First-principles data

Task: estimate the optB88-vdW result for monoclinic Mo2WTaSe8 (space group Cm, monoclinic).
Answer: DOS near EF (about ±0.4 eV) 0.325 states/eV per atom

Task: estimate the r2SCAN+SOC result for the neutral point defect H(i) in tetragonal Zn2Cu3Ta (space group P4/mmm, tetragonal) (24-atom cell, from the pure elements) (remark: doubtful).
Answer: E_form -0.11 eV

Q: What does PBEsol give for orthorhombic Sn2Au2Sb (space group Cmc2_1, orthorhombic)?
A: The E_form is -0.07 eV atom⁻¹.

Task: estimate the PBEsol result for cubic Al12V (space group Im-3, cubic).
Answer: frequency of the lowest Γ-point optical mode (negative values denote imaginary frequencies) 142.8 cm⁻¹

Task: estimate the PBEsol+DMFT result for MnCo2Ge (space group Fm-3m).
Answer: max. long-lived d moment (PM state) 3.371 μ_B and largest instantaneous d-shell magnetic moment 3.556 μ_B

Task: estimate the r2SCAN result for a (10-10) slab of hexagonal cadmium(II) selenide (7.5 Å film).
Answer: VBM depth below vacuum 5.96 eV
As measured, CdSe (wurtzite, P63mc) has an ionisation energy of 6.62 eV (photothreshold).

Task: estimate the PBEsol result for tetragonal Pd4ZrCa3 (space group P4/mmm, tetragonal).
Answer: DOS near EF (about ±0.2 eV) 0.445 states/eV per atom

Q: What does MACE-MPA-0 (machine-learned potential) give for the neutral point defect C(i) in orthorhombic zirconium monogermanide (ZrGe) (space group Cmcm, orthorhombic) (24-atom cell, Zr-rich)?
A: The E_form is 1.85 eV.